Simulation summary

Calculations on orthorhombic YHf2Zr [Pmm2] with DFT-PBEsol yield a min. optical phonon freq. at Γ (imag. as negative) of 69.71 cm^-1.